compound; space group; method; result
Co2HfSi2; Fmmm, no. 69; DFT-LDA; D(E) averaged from about 0.4 eV below to about 0.4 eV above EF 0.571 states/eV per atom
LaNiMnGe2; F222, no. 22; HSE; "D(E) averaged from about 0.4 eV below to about 0.4 eV above EF 0.268 states/eV per atom; electron spin polarization in an energy window around EF 7.68 %; largest local magnetic moment (spin contribution) 4.148 μB"